Computed values

PBE0-D3(BJ)/SMD//B3LYP-D4 run on aqueous cleavage of the Si-O bond of Si(OH)3-OB(OH)3⁻ (a cluster model of borosilicate glass) by HF with H3O⁺, 3 further explicit waters, etchant at 1 mol/L, its parts already together, associative path (remark: this method missed its lab check) finished: ΔG of adduct intermediate IM4 with respect to the separate reactants at 25 °C = -23.2 kJ mol⁻¹, G(TS5, Si–O cleavage) − G(separated reactants) at 25 °C = -8.4 kJ mol⁻¹, relative Gibbs energy of the post-reaction complex (25 °C, separated reactants as zero) = -47.5 kJ mol⁻¹
LC-ωPBE-D3(BJ)/SMD//B3LYP-D4 run on aqueous etching reaction in which HF acts with HCl to split the Si–N bond of Si(NH2)2(OH)-NHSiH3 (a model cluster for Si3N4), 3 further explicit waters, etchant at 1 mol/L, its parts already together, associative path (remark: this method missed its lab check) finished: ΔG of adduct intermediate IM4 with respect to the separate reactants at 25 °C = -133.2 kJ mol⁻¹, G(TS5, Si–N cleavage) − G(separated reactants) at 25 °C = -101.6 kJ mol⁻¹, relative Gibbs energy of the post-reaction complex (25 °C, separated reactants as zero) = -140.5 kJ mol⁻¹